Simulation summary

* AlB2-type ZrB2, (0001) in-plane biaxial strain of -3.6%, no out-of-plane cell relaxation: DFT-PBE average distance from each atom to its closest neighbor 2.008 Å, shortest B nearest-neighbour distance 1.763 Å, maximum distance from B to its first-shell neighbors 1.763 Å